| formula | space group | method | result | observed |
|---|---|---|---|---|
| Cs<sub>3</sub>AuO | R3c | r2SCAN+rVV10 | volumetric mass density 5.64 g/cm^3; decomposition energy (negative if stable) 75 meV/atom; cohesive energy E<sub>c</sub> 2.59 eV/atom | - |
| half-Heusler MgPtSb | - | r2SCAN | volumetric mass density 9.09 g/cm^3; decomposition energy (negative if stable) -101 meV/atom; cohesive energy E<sub>c</sub> 4.10 eV/atom; N(E<sub>F</sub>) 0.40 per eV per atom | - |
| PtCuBe<sub>3</sub>Zn | R3m | r2SCAN | volumetric mass density 9.31 g/cm^3; decomposition energy (negative if stable) 66 meV/atom; cohesive energy E<sub>c</sub> 4.09 eV/atom; N(E<sub>F</sub>) 0.29 per eV per atom | - |
| Cs2PoSeS | C2/m | r2SCAN | volumetric mass density 5.24 g/cm^3; decomposition energy (negative if stable) 5 meV/atom; cohesive energy E<sub>c</sub> 2.81 eV/atom | - |
| 3R-CaSi<sub>2</sub> | - | r2SCAN+rVV10 | volumetric mass density 2.39 g/cm^3; cohesive energy E<sub>c</sub> 4.39 eV/atom; N(E<sub>F</sub>) 0.224 per eV per atom | CaSi2 (C12, R-3m): density = 2.5 g/cm³ |
| ZrTa<sub>2</sub> | I4/mmm | r2SCAN+rVV10 | volumetric mass density 12.83 g/cm^3; decomposition energy (negative if stable) 119 meV/atom; cohesive energy E<sub>c</sub> 7.44 eV/atom; N(E<sub>F</sub>) 1.12 per eV per atom | - |
| Na<sub>2</sub>InNpO<sub>6</sub> | P2<sub>1</sub>/c | r2SCAN | volumetric mass density 6.34 g/cm^3; decomposition energy (negative if stable) 56 meV/atom; cohesive energy E<sub>c</sub> 4.88 eV/atom | - |
| BeRh<sub>2</sub>O<sub>4</sub> | Fd-3m | r2SCAN | volumetric mass density 6.92 g/cm^3; cohesive energy E<sub>c</sub> 5.08 eV/atom | - |
| Rb2AuF | I4/mcm | r2SCAN+rVV10 | volumetric mass density 5.48 g/cm^3; decomposition energy (negative if stable) 93 meV/atom; cohesive energy E<sub>c</sub> 3.09 eV/atom | - |
| Li2NiH2 | I4/mmm | r2SCAN | volumetric mass density 2.94 g/cm^3; decomposition energy (negative if stable) 97 meV/atom; cohesive energy E<sub>c</sub> 2.77 eV/atom; N(E<sub>F</sub>) 0.11 per eV per atom | - |
| Li4Al3Ge3O12Cl | P-43n | r2SCAN | volumetric mass density 2.90 g/cm^3; decomposition energy (negative if stable) 11 meV/atom; cohesive energy E<sub>c</sub> 5.25 eV/atom | - |
| Cs4SnSiP4 | P-42m | r2SCAN+rVV10 | volumetric mass density 3.84 g/cm^3; decomposition energy (negative if stable) 73 meV/atom; cohesive energy E<sub>c</sub> 3.08 eV/atom | - |
| hexagonal TaB<sub>2</sub> | - | r2SCAN | volumetric mass density 12.30 g/cm^3; decomposition energy (negative if stable) 66 meV/atom; cohesive energy E<sub>c</sub> 7.42 eV/atom; N(E<sub>F</sub>) 0.31 per eV per atom | density = 12.54 g/cm³ (hexagonal, theoretical density), cohesive energy = 7.269 eV per atom (derived from formation enthalpy at 298 K) |
| LuBi<sub>2</sub>O<sub>4</sub>Br | P4/mmm | r2SCAN+rVV10 | volumetric mass density 9.11 g/cm^3; decomposition energy (negative if stable) -59 meV/atom; cohesive energy E<sub>c</sub> 5.03 eV/atom | - |
| ZrSiTe | P-3m1 | rev-vdW-DF2 | volumetric mass density 5.92 g/cm^3; N(E<sub>F</sub>) 0.26 per eV per atom | ZrSiTe (tetragonal, P4/nmm): density = 6.309 g/cm³ (X-ray density from lattice parameters) |
| Li<sub>2</sub>CuSn | F-43m | r2SCAN | volumetric mass density 5.32 g/cm^3; decomposition energy (negative if stable) -11 meV/atom; cohesive energy E<sub>c</sub> 2.91 eV/atom; N(E<sub>F</sub>) 0.25 per eV per atom | - |
| TaNiH<sub>3</sub> | Cmcm | r2SCAN | volumetric mass density 11.43 g/cm^3; cohesive energy E<sub>c</sub> 4.04 eV/atom; N(E<sub>F</sub>) 0.246 per eV per atom | - |
| NbO2(ClO2) | P21/m | r2SCAN+rVV10 | volumetric mass density 3.68 g/cm^3; decomposition energy (negative if stable) 177 meV/atom; cohesive energy E<sub>c</sub> 4.83 eV/atom | - |
| Ba3Ga2O5Cl2 | I213 | r2SCAN | volumetric mass density 4.77 g/cm^3; decomposition energy (negative if stable) -14 meV/atom; cohesive energy E<sub>c</sub> 5.07 eV/atom | - |
| GeP<sub>2</sub>S | Pmn2<sub>1</sub> | r2SCAN+rVV10 | volumetric mass density 3.37 g/cm^3; cohesive energy E<sub>c</sub> 3.68 eV/atom | - |
| HgTi2Si2N5 | P3m1 | r2SCAN+rVV10 | volumetric mass density 6.05 g/cm^3; cohesive energy E<sub>c</sub> 5.79 eV/atom; N(E<sub>F</sub>) 0.163 per eV per atom | - |
| CsSnBr3 | R-3c | r2SCAN+rVV10 | volumetric mass density 4.27 g/cm^3; cohesive energy E<sub>c</sub> 3.09 eV/atom | - |
| RbCu2TaS4 | Pma2 | r2SCAN | volumetric mass density 4.05 g/cm^3; decomposition energy (negative if stable) 13 meV/atom; cohesive energy E<sub>c</sub> 4.55 eV/atom | - |
| ZrSnSe<sub>4</sub> | P2/m | r2SCAN+rVV10 | volumetric mass density 5.57 g/cm^3; decomposition energy (negative if stable) 62 meV/atom; cohesive energy E<sub>c</sub> 4.32 eV/atom; N(E<sub>F</sub>) 0.13 per eV per atom | - |